the Bethe-Salpeter equation (on r²SCAN's bands) run on ZrCl3 [C2/m] finished: binding energy of the lowest singlet exciton by the Bethe-Salpeter equation = 1.278 eV, separation of the first bright exciton from the lowest singlet = 776 meV, total oscillator strength of the first bright exciton = 0.35 per nm³, best-polarised oscillator strength of the first bright exciton = 1.1 per nm³, height of the lowest singlet exciton above the lowest triplet = 472.1 meV
the Bethe-Salpeter equation (on r²SCAN's bands) run on Cs2NaSbCl6 double perovskite [Fm-3m] finished: binding energy of the lowest singlet exciton by the Bethe-Salpeter equation = 0.859 eV, height of the first bright exciton above the lowest singlet = 0.000 meV, separation of the lowest singlet from the first that isn't dark = 0.000 meV, total oscillator strength of the first bright exciton = 2.79 per nm³, best-polarised oscillator strength of the first bright exciton = 2.8 per nm³, height of the lowest singlet exciton above the lowest triplet = 1039.8 meV
the Bethe-Salpeter equation (on r²SCAN's bands) run on Cs₂LiAgBr₄ [P-4m2] finished: binding energy of the lowest singlet exciton by the Bethe-Salpeter equation = 1.024 eV, height of the first bright exciton above the lowest singlet = 0.000 meV, total oscillator strength of the first bright exciton = 1.13 per nm³, height of the lowest singlet exciton above the lowest triplet = 228.4 meV
the Bethe-Salpeter equation (on r²SCAN's bands) run on NaAgSb₂O₆ [R3] finished: binding energy of the lowest singlet exciton by the Bethe-Salpeter equation = 0.360 eV
the Bethe-Salpeter equation (on r²SCAN's bands) run on TiSi3S8 [P-4] finished: binding energy of the lowest singlet exciton by the Bethe-Salpeter equation = 0.641 eV, height of the first bright exciton above the lowest singlet = 0.000 meV, total oscillator strength of the first bright exciton = 0.14 per nm³, height of the lowest singlet exciton above the lowest triplet = 95.9 meV
the Bethe-Salpeter equation (on r²SCAN's bands) run on K₃PO₂S₂ [Pnma], gap: G0W0 finished: binding energy of the lowest singlet exciton by the Bethe-Salpeter equation = 1.437 eV, height of the first bright exciton above the lowest singlet = 6 meV, separation of the lowest singlet from the first that isn't dark = 6 meV, total oscillator strength of the first bright exciton = 0.22 per nm³, best-polarised oscillator strength of the first bright exciton = 0.7 per nm³, height of the lowest singlet exciton above the lowest triplet = 526.3 meV
the Bethe-Salpeter equation (on r²SCAN's bands) run on ordered K₀.₅Na₀.₅Br [R-3m] finished: binding energy of the lowest singlet exciton by the Bethe-Salpeter equation = 0.783 eV, height of the first bright exciton above the lowest singlet = 0.000 meV, separation of the lowest singlet from the first that isn't dark = 0.000 meV
the Bethe-Salpeter equation (on r²SCAN's bands) run on BaSrTiGeO₆ [Pmmm] finished: binding energy of the lowest singlet exciton by the Bethe-Salpeter equation = 0.563 eV, height of the first bright exciton above the lowest singlet = 302 meV, total oscillator strength of the first bright exciton = 0.46 per nm³, best-polarised oscillator strength of the first bright exciton = 1.4 per nm³, height of the lowest singlet exciton above the lowest triplet = 111.3 meV